First-principles data

YMoF6 (space group R-3) by r2SCAN+U => AFM–PM transition temperature TN 0.72 K, MFA critical temperature Tc 1.2 K, Curie–Weiss temperature -3.0 K, magnon bandwidth W 0.37 meV, fastest spin-wave speed 0.27 km/s, lowest magnon velocity 0.07 km/s
YPt2Ga2 (space group No. 129) by r2SCAN => density of states at the Fermi level with spin-orbit coupling 0.46 per eV per atom